compound & space group & method & result \\
\hline
BaLa$_5$Sb$_6$ (barium lanthanum antimonide) & C2/m & r²SCAN+rVV10 & states at the Fermi level per eV per atom of its element (Ba 5d) 0.21; states at the Fermi level per eV per atom of its element (La 5d) 0.17; states at the Fermi level per eV per atom of its element (La 4f) 0.096; states at the Fermi level per eV per atom of its element (Sb 5s) 0.002; states at the Fermi level per eV per atom of its element (Sb 5p) 0.67 \\
SrPt$_5$Si$_2$ (strontium platinum silicide) & Immm & r²SCAN & colour CIELAB (L*) 78; colour CIELAB (a*) 3; colour CIELAB (b*) 0.00; colour CIELAB (C*) 3 \\
Ba6As2PN & P21/c & r²SCAN+rVV10 & formation energy -1.1 eV per atom \\
C$_3$H$_2$CuN$_7$ & P2$_1$/c & r²SCAN+rVV10 & electrons per atom (filled shells, Cu 3d) 9.7; band centre from the valence band top (filled shells, Cu 3d) -0.76 eV; electrons per atom (filled shells, C 2p) 2.0; band centre from the valence band top (filled shells, C 2p) -6.42 eV; electrons per atom (filled shells, N 2p) 3.1; band centre from the valence band top (filled shells, N 2p) -5.67 eV \\